At the DFT (r2SCAN) level, Zn on Si's site next to interstitial F in diamond cubic Si in Fd-3m (charge +1, C1 symmetry, local vibrational mode: the only one, mainly a stretch of Si-F) (remark: a nearby empty level may soften the modes too much) shows a harmonic wavenumber of 759 cm-1, a harmonic wavenumber (64-site cell, one k-point) of 755 cm-1 and a harmonic wavenumber (³⁰Si in place of ²⁸Si at a Si 1.64 Å from the defect's F) of 750 cm-1.